Calculated properties

With DFT-PBEsol, we obtain for SrMgZn2H4F4 (space group Cmmm) (remark: doubtful: the cell and its end members may not have kept one structure) a mixing energy relative to SrMgZn2F8 and SrMgZn2H8 in the Cmmm structure of -11.90 meV per atom.
Calculations on SrMgZn2HF7 (space group Amm2) with DFT-HSE06 (remark: doubtful: the cell and its end members may not have kept one structure) yield a mixing energy relative to SrMgZn2F8 and SrMgZn2H8 in the Cmmm structure of -1.667 meV per atom.